Crystal, Space group, Case, Functional, Remark, Calculated band gap [eV], experiment
Sc4Se5Te, "C2, #5", -, DD-RSH-CAM, -, 1.8, -
Ti5Mo4Ni, P4/mmm, -, HISS, -, 0.0, -
MgZnZr, "P4/nmm, #129", on the lattice of MgZrAg, TPSS, -, 0.0, -
AgCuGa2W4, "Pm, #6", -1.5% biaxial strain in the (001) plane, HSEsol, -, 0.0, -
C20H14N4, P-1, at 6 GPa, GW (G₀W₀@r2SCAN), -, 3.2, -
TiV3C3, R3m, +1.5% biaxial strain in the (0001) plane, GAM, -, 0.0, -
AlNiTi6, "Pm-3, #200", -, r²SCAN, -, 0.0, -
Co3Fe3Pt4, "P3m1, #156", -, HSE, -, 0.0, -
monoclinic scandium oxide fluoride, -, -1% biaxial strain in the (001) plane, DFT-LDA, -, 4.4, -
Nb6AlSnC2, Fm-3m, -, HISS, -, 0.0, -
C4Mo2TaV3, "P-3m1, #164", -, mBEEF, -, 0.0, -
OSc6Sn2, "P-3m1, #164", -, r²SCAN, -, 0.0, -
C8H6S2, "P21/c, #14", +1.2% shear strain between [001] and [010], SCC-DFTB+LJ (tight binding), -, 2.6, -
CoMnNi3Pt4, "Imm2, #44", -, HSE, -, 0.0, -
CuZnO2, P3m1, -, DFT-LDA, -, 0.0, -
Ag2CuPS4, "Ama2, #40", -, HSE, -, 2.4, -
GeO4Si, "I41md, #109", -1.5% biaxial strain in the (001) plane, r²SCAN, -, 4.2, -
KAg3ZrSe2S2, Cmm2, +3% biaxial strain in the (001) plane, GGA-PBEsol, -, 1.1, -
MnSbZr, "P4/nmm, #129", -, N12, -, 0.0, -
AgIn4Ni3, "Im-3m, #229", -, GGA-PBEsol, -, 0.0, -
Cs2F6LiRh, "P-3m1, #164", -1% uniaxial strain along [11-20], HSE, -, 4.8, -
VRuCo2, P4/mmm, -, TM, -, 0.0, -
K3NbO2SSe, "Cmm2, #35", -, HSE12s, -, 3.9, -
C18H12P4, "P-1, #2", at 1 GPa, rev-vdW-DF2, -, 0.7, -
wadsleyite (dimagnesium silicate), -, at 20 GPa, HSE, -, 7.3, "Mg2SiO4 (forsterite, olivine, Pnma) at ambient pressure: band gap 8.8 eV (approximate)"
MoN2Ta, "Pmm2, #25", -, MS-PBEl, -, 0.0, -
BaV2SnO6, P4/mmm, -, r²SCAN, -, 0.0, -
Hg3Rb2S8Sn2, "P-1, #2", -, optB88-vdW, -, 1.6, Hg3Rb2S8Sn2 (monoclinic): band gap 2.4 eV
Br2Cl4CsKMn, "I-4m2, #119", -, GGA-PBEsol, -, 0.8, -
C13H10N4O5, C2, -, r2SCAN-L, -, 1.9, -
BaF6Os, "R-3m, #166", at 10 GPa, AM05, -, 0.0, -
Gd2LaOSn, "P4/mmm, #123", -, HSE, not the ground state, 0.0, -